Computed values

Within GFN1-xTB (tight binding), GeSi7 in Pmm2 (+1.5% shear strain between [100] and [010]) is found to have a calculated E$_{gap}$ of 0.29 eV.
AsSbSeTe$_{2}$ in R3m, No. 160 was studied in HSE06@PBE (remark: doubtful: the step to a band edge, which was taken from another method's bands, may not hold here), where its calculated E$_{gap}$ equals 0.25 eV.